DFT results

We ran the RPA on formation and cohesion (on r²SCAN's orbitals) on YHfPt6 in R-3m, #166 and found that its formation energy from exact exchange plus RPA correlation (EXX+RPA) is -1.08 eV per atom and its atomisation energy per atom within the random phase approximation (RPA) is 6.59 eV per atom. When tetragonal CsN3 is calculated with the RPA on formation and cohesion (on r²SCAN's orbitals), the formation energy from exact exchange plus RPA correlation (EXX+RPA) is -0.03 eV per atom. When it is measured, the formation enthalpy is -4.7 kcal/mol (298 K).